Calculated properties

crystal & space group & system & method & remark & calculated occupied-unoccupied gap [eV] \\
\hline
Ga$_2$TeSe & P3m1, no. 156 & As-on-Se substitution (site 2 of 4), 25% As & RPBE+D3 & - & 0.000 \\
sodium bismuth niobium oxide Na$_2$BiNbO$_6$ & R3, no. 146 & neutral O vacancy (site 1 of 2), 30-atom cell & HSE06@PBE & - & 2.100 \\
Ga$_2$AsSb & P3m1, no. 156 & P-on-As substitution (site 3 of 3), 1 in 9 & RPBE & - & 0.025 \\
GeSi$_5$N$_8$ & Pm, no. 6 & neutral native Si interstitial, 28-atom cell & B3LYP & - & 2.316 \\
CuAu-I ordered InGaAs$_2$ & - & Mg-on-In substitution, 1 in 8 & DFT-PBE & - & 0.000 \\
indium gallium nitride In$_5$GaN$_6$ & Pmm2, no. 25 & S-on-N substitution (site 2 of 4), 1 in 12 & DFT-r2SCAN & - & 0.000 \\
Ge$_2$Si$_7$C$_3$ & Cm, no. 8 & neutral Si vacancy (site 7 of 7), 36-atom cell & DFT-r2SCAN & doubtful: the moment doesn't fit the electron count, so bands are partly filled on this k-mesh & 0.000 \\
Ga$_4$Al$_2$N$_3$P$_3$ & P3m1, no. 156 & Cd-on-Ga substitution (site 1 of 4), 1 in 12 & DFT-HSE06 & doubtful: the step to a band edge, which was taken from another method's bands, may not hold here & 0.000 \\
BiSb$_3$SeTe$_5$ & Cm, no. 8 & neutral Bi on the Sb site (site 3 of 3), 30-atom cell & PBE+D3(BJ) & - & 0.092 \\
ZGP (ZnGeP$_2$) & P-4m2, no. 115 & neutral Zn on the Ge site, 32-atom cell & DFT-PBE & - & 0.000 \\
marcasite ruthenium diphosphide & - & Ge-on-P substitution, 6.25% Ge & WC & - & 0.000 \\
Ge$_2$STe & Cm, no. 8 & Al-on-Ge substitution (site 1 of 2), 1 in 18 & DFT-PBEsol & - & 0.000 \\